Q: What does r2SCAN give for Y3P2S [P-3m1]?
A: The occupation n_4d per Y atom is 2.0, the occupation n_3p per P atom is 4.0, the occupied P 3p band center relative to the Fermi level is -3.18 eV, the occupation n_3p per S atom is 4.7 and the occupied S 3p band center relative to the Fermi level is -5.12 eV.

Q: What does r2SCAN give for trigonal InMn8Zr3 [P3m1]?
A: The occupation n_4d per Zr atom is 3.3, the occupied Zr 4d band center relative to the Fermi level is -1.77 eV, the occupation n_3d per Mn atom is 5.6, the occupied Mn 3d band center relative to the Fermi level is -2.90 eV, the occupation n_5s per In atom is 1.3 and the occupied In 5s band center relative to the Fermi level is -6.32 eV.

Task: estimate the r²SCAN+rVV10 result for CsTlIBr [R3m].
Answer: occupation n_5p per Cs atom 6.0, DOS-weighted average of E − E_VBM over occupied Cs 5p states -7.46 eV, occupation n_6s per Tl atom 2.0, DOS-weighted average of E − E_VBM over occupied Tl 6s states -3.51 eV, occupation n_6p per Tl atom 0.9 and occupation n_5p per I atom 5.5

Task: estimate the r2SCAN result for rhombohedral Cu4NaAs2 [R-3m].
Answer: occupation n_3d per Cu atom 9.8, occupied Cu 3d band center relative to the Fermi level -3.05 eV, occupation n_4s per As atom 1.7, occupied As 4s band center relative to the Fermi level -11.26 eV, occupation n_4p per As atom 4.2 and occupied As 4p band center relative to the Fermi level -3.42 eV

Q: What does r2SCAN give for tetragonal SnPd3Sr2Ge4 [P-4m2]?
A: The occupation n_4d per Pd atom is 9.3, the occupied Pd 4d band center relative to the Fermi level is -3.40 eV, the occupation n_5s per Sn atom is 1.3, the occupied Sn 5s band center relative to the Fermi level is -7.95 eV, the occupation n_5p per Sn atom is 2.6 and the occupied Sn 5p band center relative to the Fermi level is -4.03 eV.

Q: What does r²SCAN+rVV10 give for monoclinic RhY4Te3 [P2/c]?
A: The occupation n_5p per Te atom is 4.6 and the occupied Te 5p band center relative to the Fermi level is -3.86 eV.

Task: estimate the r²SCAN+rVV10 result for triclinic C14H13N3O2 [P-1].
Answer: occupation n_2p per N atom 3.7 and DOS-weighted average of E − E_VBM over occupied N 2p states -3.40 eV

Q: What does r2SCAN give for La5Y4Mg [P4/mmm]?
A: The occupation n_5d per La atom is 2.5, the occupied La 5d band center relative to the Fermi level is -0.98 eV, the occupation n_4f per La atom is 0.1, the occupied La 4f band center relative to the Fermi level is -0.57 eV, the occupation n_4d per Y atom is 1.9 and the occupied Y 4d band center relative to the Fermi level is -0.82 eV.

Task: estimate the r2SCAN result for filled skutterudite Ir4BaAs12.
Answer: occupation n_4p per As atom 3.4 and occupied As 4p band center relative to the Fermi level -4.95 eV

Q: What does r2SCAN give for Hf2Rh5GaB2 [P4/mbm]?
A: The occupation n_5d per Hf atom is 2.8, the occupied Hf 5d band center relative to the Fermi level is -3.81 eV, the occupation n_4d per Rh atom is 8.2, the occupied Rh 4d band center relative to the Fermi level is -3.77 eV, the occupation n_4s per Ga atom is 1.1 and the occupied Ga 4s band center relative to the Fermi level is -7.88 eV.

Task: estimate the r²SCAN+U+rVV10 result for Rb2CoI4 [P21/m].
Answer: occupation n_4p per Rb atom 6.0, DOS-weighted average of E − E_VBM over occupied Rb 4p states -9.97 eV, occupation n_3d per Co atom 7.4, DOS-weighted average of E − E_VBM over occupied Co 3d states -3.51 eV, occupation n_5p per I atom 5.6 and DOS-weighted average of E − E_VBM over occupied I 5p states -1.18 eV

Q: What does r2SCAN give for tetragonal AlAu4Sr2Ge3 [P-4m2]?
A: The occupation n_4p per Ge atom is 3.3 and the occupied Ge 4p band center relative to the Fermi level is -3.22 eV.